Computed values

[HSE06 hybrid DFT] Sn4Ag (P4/nbm, #125), (101) face, 6.6 Å thin film: workfunction = 4.16 eV
[r2SCAN meta-GGA] Zn4AgAu2 (R-3m, #166), (0001) face, 6.9 Å thin film (remark: doubtful): workfunction = 4.13 eV
[GGA-PBEsol] Ga2Co3V (P4/mmm, #123), (110) face, 11.4 Å thin film: workfunction = 4.83 eV
[BEEF-vdW] Pt4Ag, (101) film, about 10 Å thick ({531} on the underlying cubic axes), with Pd for the outermost Pt: workfunction = 4.99 eV
[r2SCAN meta-GGA] Ru2W (I4_1/amd, #141), (001) face, 5.9 Å thin film: workfunction = 4.95 eV
[SCAN+rVV10] Pd6Sb2P (P-62m, #189), (10-10) face, 6.0 Å thin film (remark: doubtful: the k-mesh, or the interpolation on it, may be too coarse): workfunction = 4.68 eV
[r2SCAN meta-GGA] Sn3Sb2As (I4/mmm), (001) surface, 17.9 Å film (remark: doubtful): workfunction = 4.34 eV
[r2SCAN meta-GGA] InIr2U2 (P4/mbm, #127), (100) face, 7.6 Å thin film (remark: doubtful): workfunction = 3.20 eV
[GGA-PBEsol] Ga3Zn6Sr2 (P-62m, #189), (10-10) face, 6.7 Å thin film: workfunction = 3.43 eV
[GGA-PBEsol] Sc2SbTe (P6_3/mmc, #194), (11-20) face, 10.2 Å thin film: workfunction = 3.86 eV
[HISS+SOC] NbTa2 (I4/mmm, #139), (100) face, 9.8 Å thin film: workfunction = 3.63 eV
[DFT-LDA] CuAg2Mg (I-4m2, #119), (100) face, 3.9 Å thin film (remark: doubtful): workfunction = 4.33 eV